* 4H-SiC (space group P63mc), N on C's site next to a vacancy of C, in its lowest form at each charge: HSE (remark: not checked against measurements) CTL (0/-1) referenced to the valence band edge, cell volume changed hydrostatically by -1.5% 2.169 eV, CTL (0/-1) referenced to the valence band edge, cell volume changed hydrostatically by +1.5% 2.126 eV, defect level E(0/-1) − E_v, (001) biaxial strain of -2% 2.192 eV, defect level E(0/-1) − E_v in the most stable orientation, uniaxially stressed along [100] to -1% strain 2.081 eV, defect level E(0/-1) − E_v in the most stable orientation, uniaxially stressed along [100] to +1% strain 2.045 eV
* alpha-GaN, fluorine at the nitrogen position complexed with lithium at the gallium position, in its lowest form at each charge: HSE (remark: not checked against measurements) CTL (+1/0) referenced to the valence band edge, cell volume changed hydrostatically by -1.5% 0.297 eV, CTL (+1/0) referenced to the valence band edge, cell volume changed hydrostatically by +1.5% 0.367 eV, defect level E(+1/0) − E_v, (001) biaxial strain of -2% 0.137 eV, defect level E(+1/0) − E_v, (001) biaxial strain of +2% 0.360 eV, defect level E(+1/0) − E_v in the most stable orientation, uniaxially stressed along [100] to -1% strain 0.267 eV, defect level E(+1/0) − E_v in the most stable orientation, uniaxially stressed along [100] to +1% strain 0.333 eV
* Si-I, substitutional gold, in its lowest form at each charge: HSE (remark: the spin is unsure) CTL (0/-1) referenced to the valence band edge, cell volume changed hydrostatically by -1.5% 0.609 eV, CTL (0/-1) referenced to the valence band edge, cell volume changed hydrostatically by +1.5% 0.616 eV, charge transition level ε(0/-1) relative to the VBM at -2% biaxial strain in the (001) plane, most favorable defect orientation 0.607 eV, charge transition level ε(0/-1) relative to the VBM at +2% biaxial strain in the (001) plane, most favorable defect orientation 0.378 eV, defect level E(0/-1) − E_v in the most stable orientation, uniaxially stressed along [110] to +1% strain 0.599 eV
* diamond (C), substitutional mercury, in its lowest form at each charge: HSE (remark: the spin is unsure) CTL (+1/0) referenced to the valence band edge, cell volume changed hydrostatically by -1.5% 1.723 eV, CTL (+1/0) referenced to the valence band edge, cell volume changed hydrostatically by +1.5% 1.690 eV, charge transition level ε(+1/0) relative to the VBM at -2% biaxial strain in the (001) plane, most favorable defect orientation 1.426 eV, charge transition level ε(+1/0) relative to the VBM at +2% biaxial strain in the (001) plane, most favorable defect orientation 1.302 eV, defect level E(+1/0) − E_v in the most stable orientation, uniaxially stressed along [110] to -1% strain 1.613 eV, defect level E(+1/0) − E_v in the most stable orientation, uniaxially stressed along [110] to +1% strain 1.526 eV
* monoclinic InGaZnO4 (space group P2/m), oxygen–zinc divacancy, with its cations ordered, in its lowest form at each charge: HSE (remark: the supercell may bias an open shell's anisotropy; a charge isn't stable at this strain; not checked against measurements) CTL (+2/+1) referenced to the valence band edge, cell volume changed hydrostatically by -1.5% 0.874 eV, CTL (+2/+1) referenced to the valence band edge, cell volume changed hydrostatically by +1.5% 0.941 eV, defect level E(+2/+1) − E_v, (001) biaxial strain of -2% 1.046 eV, defect level E(+2/+1) − E_v, (001) biaxial strain of +2% 0.827 eV, thermodynamic transition level ε(+2/+1) relative to the valence band maximum, uniaxial stress along [100] giving -1% strain 0.898 eV, thermodynamic transition level ε(+2/+1) relative to the valence band maximum, uniaxial stress along [100] giving +1% strain 0.917 eV
* monoclinic HfO2 (space group P21/c), silicon at the hafnium position complexed with a hydrogen interstitial, in its lowest form at each charge: HSE (remark: not checked against measurements) CTL (+1/-1) referenced to the valence band edge, cell volume changed hydrostatically by -1.5% 3.517 eV, CTL (+1/-1) referenced to the valence band edge, cell volume changed hydrostatically by +1.5% 3.433 eV, defect level E(+1/-1) − E_v, (001) biaxial strain of -2% 3.720 eV, defect level E(+1/-1) − E_v, (001) biaxial strain of +2% 3.335 eV, thermodynamic transition level ε(+1/-1) relative to the valence band maximum, uniaxial stress along [100] giving -1% strain 3.553 eV, thermodynamic transition level ε(+1/-1) relative to the valence band maximum, uniaxial stress along [100] giving +1% strain 3.373 eV
* alpha-quartz SiO2 (space group P3221), boron at the silicon position complexed with carbon at the silicon position, in its lowest form at each charge: HSE (remark: the pair may not be bound; the supercell may bias an open shell's anisotropy; its two charges lie on unlike sites or axes; not checked against measurements) CTL (0/-1) referenced to the valence band edge, cell volume changed hydrostatically by -1.5% 3.227 eV, CTL (0/-1) referenced to the valence band edge, cell volume changed hydrostatically by +1.5% 3.482 eV, defect level E(0/-1) − E_v, (001) biaxial strain of -2% 3.154 eV, defect level E(0/-1) − E_v, (001) biaxial strain of +2% 3.576 eV, defect level E(0/-1) − E_v in the most stable orientation, uniaxially stressed along [100] to -1% strain 3.318 eV, defect level E(0/-1) − E_v in the most stable orientation, uniaxially stressed along [100] to +1% strain 3.420 eV
* wurtzite AlN, germanium at the aluminum position complexed with a nitrogen self-interstitial, in its lowest form at each charge: HSE (remark: not checked against measurements) CTL (0/-2) referenced to the valence band edge, cell volume changed hydrostatically by -1.5% 4.533 eV, CTL (0/-2) referenced to the valence band edge, cell volume changed hydrostatically by +1.5% 4.462 eV, defect level E(0/-2) − E_v, (001) biaxial strain of -2% 4.604 eV, defect level E(0/-2) − E_v, (001) biaxial strain of +2% 4.374 eV, defect level E(0/-2) − E_v in the most stable orientation, uniaxially stressed along [100] to -1% strain 4.532 eV, defect level E(0/-2) − E_v in the most stable orientation, uniaxially stressed along [100] to +1% strain 4.483 eV
* β-Ga2O3 (space group C2/m), F on O's site next to Mg on Ga's site, in its lowest form at each charge: HSE (remark: the supercell may bias an open shell's anisotropy; not checked against measurements) CTL (+1/0) referenced to the valence band edge, cell volume changed hydrostatically by -1.5% 0.475 eV, CTL (+1/0) referenced to the valence band edge, cell volume changed hydrostatically by +1.5% 0.518 eV, defect level E(+1/0) − E_v, (001) biaxial strain of -2% 0.475 eV, defect level E(+1/0) − E_v, (001) biaxial strain of +2% 0.417 eV, thermodynamic transition level ε(+1/0) relative to the valence band maximum, uniaxial stress along [100] giving -1% strain 0.501 eV, thermodynamic transition level ε(+1/0) relative to the valence band maximum, uniaxial stress along [100] giving +1% strain 0.489 eV
* alpha-Al2O3 (space group R-3c), Cl on O's site next to a vacancy of O, in its lowest form at each charge: HSE (remark: the supercell may bias an open shell's anisotropy; not checked against measurements) CTL (+1/0) referenced to the valence band edge, cell volume changed hydrostatically by -1.5% 6.755 eV, CTL (+1/0) referenced to the valence band edge, cell volume changed hydrostatically by +1.5% 6.582 eV, defect level E(+1/0) − E_v, (001) biaxial strain of -2% 6.729 eV, defect level E(+1/0) − E_v, (001) biaxial strain of +2% 6.318 eV, defect level E(+1/0) − E_v in the most stable orientation, uniaxially stressed along [100] to -1% strain 6.679 eV, defect level E(+1/0) − E_v in the most stable orientation, uniaxially stressed along [100] to +1% strain 6.603 eV
* hexagonal La2O3 (space group P-3m1), oxygen self-interstitial, in its lowest form at each charge: HSE (remark: not checked against measurements) CTL (0/-2) referenced to the valence band edge, cell volume changed hydrostatically by -1.5% 2.271 eV, CTL (0/-2) referenced to the valence band edge, cell volume changed hydrostatically by +1.5% 2.313 eV, defect level E(0/-2) − E_v, (001) biaxial strain of -2% 2.329 eV, defect level E(0/-2) − E_v, (001) biaxial strain of +2% 2.167 eV, defect level E(0/-2) − E_v in the most stable orientation, uniaxially stressed along [100] to -1% strain 2.276 eV, defect level E(0/-2) − E_v in the most stable orientation, uniaxially stressed along [100] to +1% strain 2.293 eV
* wurtzite ZnO (space group P63mc), F on O's site next to a vacancy of Zn, in its lowest form at each charge: HSE (remark: not checked against measurements) CTL (0/-1) referenced to the valence band edge, cell volume changed hydrostatically by -1.5% 0.770 eV, CTL (0/-1) referenced to the valence band edge, cell volume changed hydrostatically by +1.5% 0.821 eV, defect level E(0/-1) − E_v, (001) biaxial strain of -2% 0.761 eV, defect level E(0/-1) − E_v, (001) biaxial strain of +2% 0.826 eV, defect level E(0/-1) − E_v in the most stable orientation, uniaxially stressed along [100] to -1% strain 0.779 eV, defect level E(0/-1) − E_v in the most stable orientation, uniaxially stressed along [100] to +1% strain 0.787 eV
* zinc-blende SiGe (space group F-43m), iridium at the silicon position, an ordered alloy, in its lowest form at each charge: HSE (remark: the same atoms are lower as another defect; the spin is unsure; not checked against measurements) CTL (0/-1) referenced to the valence band edge, cell volume changed hydrostatically by -1.5% 0.836 eV, CTL (0/-1) referenced to the valence band edge, cell volume changed hydrostatically by +1.5% 0.847 eV, charge transition level ε(0/-1) relative to the VBM at -2% biaxial strain in the (001) plane, most favorable defect orientation 0.649 eV, charge transition level ε(0/-1) relative to the VBM at +2% biaxial strain in the (001) plane, most favorable defect orientation 0.597 eV, defect level E(0/-1) − E_v in the most stable orientation, uniaxially stressed along [110] to -1% strain 0.746 eV, defect level E(0/-1) − E_v in the most stable orientation, uniaxially stressed along [110] to +1% strain 0.742 eV
* monoclinic ZrO2 (space group P21/c), fluorine at the oxygen position complexed with a vacant oxygen site, in its lowest form at each charge: HSE (remark: the supercell may bias an open shell's anisotropy; its two charges lie on unlike sites or axes; not checked against measurements) CTL (+1/0) referenced to the valence band edge, cell volume changed hydrostatically by -1.5% 4.750 eV, CTL (+1/0) referenced to the valence band edge, cell volume changed hydrostatically by +1.5% 4.733 eV, defect level E(+1/0) − E_v, (001) biaxial strain of -2% 4.880 eV, defect level E(+1/0) − E_v, (001) biaxial strain of +2% 4.652 eV, thermodynamic transition level ε(+1/0) relative to the valence band maximum, uniaxial stress along [100] giving -1% strain 4.759 eV, thermodynamic transition level ε(+1/0) relative to the valence band maximum, uniaxial stress along [100] giving +1% strain 4.705 eV
* β-Si3N4, hydrogen interstitial complexed with a hydrogen interstitial, in its lowest form at each charge: HSE (remark: the pair may not be bound; not checked against measurements) CTL (+2/0) referenced to the valence band edge, cell volume changed hydrostatically by -1.5% 1.343 eV, CTL (+2/0) referenced to the valence band edge, cell volume changed hydrostatically by +1.5% 1.429 eV, defect level E(+2/0) − E_v, (001) biaxial strain of -2% 1.297 eV, defect level E(+2/0) − E_v, (001) biaxial strain of +2% 1.507 eV, defect level E(+2/0) − E_v in the most stable orientation, uniaxially stressed along [100] to -1% strain 1.370 eV, defect level E(+2/0) − E_v in the most stable orientation, uniaxially stressed along [100] to +1% strain 1.401 eV
* HfZrO4 (space group Pc), Al on Zr's site next to a vacancy of O, an ordered alloy, in its lowest form at each charge: HSE (remark: the supercell may bias an open shell's anisotropy; not checked against measurements) CTL (0/-1) referenced to the valence band edge, cell volume changed hydrostatically by -1.5% 4.390 eV, CTL (0/-1) referenced to the valence band edge, cell volume changed hydrostatically by +1.5% 4.355 eV, defect level E(0/-1) − E_v, (001) biaxial strain of -2% 4.345 eV, defect level E(0/-1) − E_v, (001) biaxial strain of +2% 4.381 eV, thermodynamic transition level ε(0/-1) relative to the valence band maximum, uniaxial stress along [100] giving -1% strain 4.351 eV, thermodynamic transition level ε(0/-1) relative to the valence band maximum, uniaxial stress along [100] giving +1% strain 4.390 eV
* C-type Y2O3, zirconium at the yttrium position, in its lowest form at each charge: HSE (remark: the supercell may bias an open shell's anisotropy; its two charges lie on unlike sites or axes; not checked against measurements) CTL (+1/0) referenced to the valence band edge, cell volume changed hydrostatically by -1.5% 5.170 eV, CTL (+1/0) referenced to the valence band edge, cell volume changed hydrostatically by +1.5% 5.104 eV, charge transition level ε(+1/0) relative to the VBM at -2% biaxial strain in the (001) plane, most favorable defect orientation 5.160 eV, charge transition level ε(+1/0) relative to the VBM at +2% biaxial strain in the (001) plane, most favorable defect orientation 5.047 eV, defect level E(+1/0) − E_v in the most stable orientation, uniaxially stressed along [110] to -1% strain 5.140 eV, defect level E(+1/0) − E_v in the most stable orientation, uniaxially stressed along [110] to +1% strain 5.124 eV
* cubic InP (space group F-43m), boron at the indium position complexed with a hydrogen interstitial, in its lowest form at each charge: HSE CTL (+1/-1) referenced to the valence band edge, cell volume changed hydrostatically by -1.5% 1.000 eV, CTL (+1/-1) referenced to the valence band edge, cell volume changed hydrostatically by +1.5% 1.062 eV, charge transition level ε(+1/-1) relative to the VBM at -2% biaxial strain in the (001) plane, most favorable defect orientation 0.922 eV, charge transition level ε(+1/-1) relative to the VBM at +2% biaxial strain in the (001) plane, most favorable defect orientation 0.946 eV, defect level E(+1/-1) − E_v in the most stable orientation, uniaxially stressed along [110] to -1% strain 0.971 eV, defect level E(+1/-1) − E_v in the most stable orientation, uniaxially stressed along [110] to +1% strain 1.010 eV
* zinc-blende BAs, vacant arsenic site, in its lowest form at each charge: HSE (remark: the same atoms are lower as another defect; not checked against measurements) CTL (+1/0) referenced to the valence band edge, cell volume changed hydrostatically by -1.5% 0.843 eV, CTL (+1/0) referenced to the valence band edge, cell volume changed hydrostatically by +1.5% 0.871 eV, charge transition level ε(+1/0) relative to the VBM at -2% biaxial strain in the (001) plane, most favorable defect orientation 0.653 eV, charge transition level ε(+1/0) relative to the VBM at +2% biaxial strain in the (001) plane, most favorable defect orientation 0.655 eV, defect level E(+1/0) − E_v in the most stable orientation, uniaxially stressed along [110] to -1% strain 0.755 eV, defect level E(+1/0) − E_v in the most stable orientation, uniaxially stressed along [110] to +1% strain 0.775 eV
* bixbyite In2O3 (space group Ia-3), rhenium at the indium position, in its lowest form at each charge: HSE (remark: the supercell may bias an open shell's anisotropy; its two charges lie on unlike sites or axes; not checked against measurements) CTL (+2/+1) referenced to the valence band edge, cell volume changed hydrostatically by -1.5% 1.980 eV, CTL (+2/+1) referenced to the valence band edge, cell volume changed hydrostatically by +1.5% 2.017 eV, charge transition level ε(+2/+1) relative to the VBM at -2% biaxial strain in the (001) plane, most favorable defect orientation 1.955 eV, charge transition level ε(+2/+1) relative to the VBM at +2% biaxial strain in the (001) plane, most favorable defect orientation 2.019 eV, defect level E(+2/+1) − E_v in the most stable orientation, uniaxially stressed along [110] to -1% strain 1.990 eV, defect level E(+2/+1) − E_v in the most stable orientation, uniaxially stressed along [110] to +1% strain 2.003 eV